Crystal; Symmetry; System; Method; Result
BaSn3S4; #65; -; r2SCAN; θD from elastic constants 261.9 K
Pd8TeSe; #5; +2% biaxial strain in the (001) plane; PBEsol; average volume per atom 15.8 Å^3/atom
Si5Ge6C; Pm; -; PBEsol; average volume per atom 19.5 Å^3/atom
CmO2; Fm-3m; -1% biaxial strain in the (111) plane; PBEsol+U; net spin moment 2.00 Bohr magnetons per atom